Simulation summary

amorphous SiO2 surface with 4.1 OH groups per nm², band of the Mo-O stretch of O bonded to Mo (one mode per cell) at the reacting site before the step O-H* + O-MoOCl3* → (O)2MoOCl2* + HCl (earlier: MoOCl4 binds at O-H and loses Cl as HCl), cell covering 1.5 square nanometres | r2SCAN+rVV10 (remark: not checked against measurements; one small patch, and a learned potential made the glass) | infrared intensity I⊥ (per cell, field perpendicular to the surface plane): 11 km/mol